Calculated properties

compound; space group; case; theory; remark; result
interstitial O near the interface of amorphous ZrO2 on amorphous Al2O3; -; 1.5 Å into the amorphous Al2O3 from interface 1, bonded to 1 Al + 3 Zr at charge +2, bonded to 3 Al + 1 Zr at charge -2; HSE06; "one site in one model; the defect moves or rebonds away from this site; its depth differs with its charge; this method missed its lab check; includes rebonding"; mass-weighted displacement ΔQ between the charge states (+2/0) 18.0 amu^½ Å
isolated Au_ad on Al(111) (biaxial tension, ε = 3%); -; -; transition-state theory on r²SCAN+rVV10; "not checked against measurements; the prefactor is assumed, and may be tenfold off"; "rate per path of exchange with a surface atom (25 °C) 93000 s⁻¹; rate per path of exchange with a surface atom (100 °C) 2.6e+06 s⁻¹; rate per path of exchange with a surface atom (250 °C) 1.2e+08 s⁻¹; rate per path of exchange with a surface atom (400 °C) 9.8e+08 s⁻¹"
amorphous InGaZnO4 with 6.9 OH per nm²; -; "band of the antisymmetric Zn-O stretch of O bonded to Al and two Zn (mixed with the skeletal bend at Al bonded to two Cl and two O; one mode per cell) at the reacting site before the step O-AlCl2* + H2O → O-AlCl(OH)* + HCl (earlier: AlCl3 monomer binds at O-H and loses Cl as HCl), 1.2 nm² cell"; rev-vdW-DF2; "such values missed their lab check in r2SCAN+rVV10; one small patch, and a learned potential made the glass"; harmonic wavenumber 460 cm-1
SiO2(101) (α-cristobalite, 4.9 single silanols/nm²); -; "band of the Ge-O stretch of OH bonded to Ge (mixed with the torsion of OH bonded to Ge; one mode per cell) at the reacting site after the step Ge-O-H* + HfCl4 → Ge-O-HfCl3* + HCl (earlier: GeCl4 binds at O-H and loses Cl as HCl, then H2O replaces the grafted group's Cl with OH, releasing HCl (three times)), 1.6 nm² cell"; r²SCAN+rVV10; "the product may have lower forms; less sure, as it couples to atoms that were held"; share of the named motion in the band 41 %
CHCHCCCH* → C2H2* + CHCC* on Co/Si-terminated CoSi2(110); -; -; harmonic transition-state theory on RPBE//rev-vdW-DF2; the surface itself rearranges; "log10 of the forward rate constant in s⁻¹ (200 °C) -2.6; log10 of the forward rate constant in s⁻¹ (300 °C) 0.3; log10 of the forward rate constant in s⁻¹ (400 °C) 2.3"
thermal ALD of CuAl on Al/Cu-terminated η2-CuAl(001) (axes b < c < a) from Cu(hfac)(vtms), then Al(CH3)2Cl, then H2; -; doses: 10 Pa for 2 s then 100 Pa for 10 s then 100 Pa for 10 s, with 5 s purges, hfac: hexafluoroacetylacetonate, vtms: vinyltrimethylsilane, SiC5H12; a mean-field microkinetic model on r²SCAN+rVV10//rev-vdW-DF2 (worse than guessing on published processes); "this model missed its lab check; the precursor already loosens a ligand as it lands; the model has no sink for the precursor's carbon, so any that stays limits growth; saturation is unsure, as dense layers rebuild the surface; the cycles deposit an excess of the co-reactant's metal, with solid Al2O3 favoured; the co-reactant alone keeps depositing its own metal"; "net Al growth per cycle (300 °C) 1.0 atoms/nm²; net Cu growth per cycle (300 °C) 0.0070 atoms/nm²; net Al growth per cycle (400 °C) 73 atoms/nm²; net Cu growth per cycle (400 °C) 0.00 atoms/nm²"
O vacancy with added H and OH near the interface of SiO2 on Si0.5Ge0.5(001) strained to Si; -; 0.3 Å into the Si0.5Ge0.5 from interface 1; HSE06; one site in one model; net spin moment (charge state 0) 0.00 μB
ordered Hf0.5Zr0.5O2; Cmmm; Ba_{Hf} defect; r2SCAN; this charge state isn't settled; "Bader charge of the Ba atom (defect charge +2) 1.56 e; Bader charge of the Ba atom (defect charge +1) 1.56 e; Bader charge of the Ba atom (defect charge -2) 1.54 e"
hydroxylated monoclinic HfO2(-111) slab carrying 2.3 bridging and 2.3 terminal OH groups per square nanometer; -; band of the Hf-O stretch of OH bonded to Hf (one mode per cell) at the reacting site before the step O-H* + Si2Cl6 → O-Si(SiCl3)Cl2* + HCl (SiCl3 = trichlorosilyl), 1.3 nm² cell; r²SCAN+rVV10; -; "mean length of the stretching bonds 2.037 Å; Cartesian force constant between the bond's two atoms (along the bond) 12.6 eV/Å²"
reaction AlH(dmap)* → AlH* + dmap* on Ni(111); -; dmap: 1-dimethylamino-2-propoxide; RPBE//rev-vdW-DF2; this method puts whole depositions too far uphill; reaction energy (each species adsorbed separately) -0.05 eV
Si0.5Ge0.5(100)-2×1 with 1 ML of Cl (one on every dimer atom); -; F atom (bonded to Si of the surface) of reacted NF3 (split into FN (on Ge and Si), F (on Si) and F (on Ge)), coverage 0.82 per nm²; HSE06 ΔSCF on r²SCAN+rVV10 geometries; "not checked against measurements; one random arrangement of the alloy; other products may be lower"; core-level F 1s binding-energy shift (relative to F bonded to N in gaseous NF3) -3.37 eV
the aqueous oxidation of the Si-H bond of SiH(CH3)2-H (a cluster model of hydrogen-rich SiC or SiCO) by HO2⁻; -; 3 further explicit waters, etchant at 1 mol/L, one-step oxidation; ωB97M-V/SMD//B3LYP-D4; "this method missed its lab check; the change with temperature is unreliable"; "Gibbs energy barrier at 80 °C (largest rise from the reactants or any minimum reached first) 99.3 kJ/mol; log10 of the Eyring rate per bond in s⁻¹ (80 °C, 1 mol/L of etchant) -1.8"
amorphous In-Ga mixed oxide with a molar In-to-Ga ratio of 1:1; -; "H atom (neighbours Ga at 1.62 Å (which has 4 O), In at 2.04 Å (5 O); nearest O at 2.41 and 2.42 Å) at interstitial H (charge -1; as H on metal; nearest metals Ga at 1.6 Å, In at 2.0 Å, Ga at 2.7 Å, In at 2.7 Å and Ga at 3.3 Å)"; r2SCAN; "such values missed their lab check, which had only other elements; a learned potential made the glass; usually not the lowest form at this charge"; "quadrupole coupling C_Q of ²H 0.080 MHz; field-gradient asymmetry η 0.16"
Rh(cyclo[CCHCHCHCH])(CO)2 surface species on (100)-oriented rhodium; -; -; r²SCAN+rVV10//rev-vdW-DF2; "the same calculation in rev-vdW-DF2 missed its lab check; an adsorbate's ring lies on the surface, and has nearly left its metal"; formation energy (against Rh(s), CH4(g), H2O(g) and H2(g)) 6.68 eV
β-Si3N4(0001) with NH2 and NH coverages of 6.0 and 6.0 nm⁻²; -; band of the scissor of NH2 bonded to Hf and Si (3 modes per cell) at the reacting site after the step N-H* + HfBr4 → N-HfBr3* + HBr, 1.5 nm² cell; r²SCAN+rVV10; "such values missed their lab check in r2SCAN+rVV10; the product may have lower forms"; "harmonic wavenumber (intensity-weighted mean) 1555 cm-1; harmonic wavenumber with D in place of H 1150 cm-1"
HfAl3; I4/mmm; free-standing wire, 0.48 nm across and running along [110],, D022 structure, 6 atoms per repeat, as Al4Hf2; PBEsol on rescaled r²SCAN geometries; partly reconstructed from the ideal cut; "largest atomic magnetic moment 0.36 μB; lowest atomic magnetic moment (negative if opposed to the largest) -0.01 μB; net sum of the atomic magnetic moments (per 6-atom cell) 0.74 μB"